DFT results

1. CdAg4Sc5 (space group #123): r2SCAN+SOC formation energy -0.30 eV/atom
2. Ti2NbVO8F2 (space group Cm): HSE06 formation energy -2.97 eV/atom